DFT results

ωB97M-V//r2SCAN+rVV10 predicts that trisilylamine adsorbed on α-cristobalite SiO2(101) with 4.9 single silanols per nm² (associative (non-dissociative) adsorption at 0.61 nm⁻²) (remark: the same calculation in r2SCAN+rVV10 missed its lab check) has an adsorption energy (negative if bound) of -0.56 eV.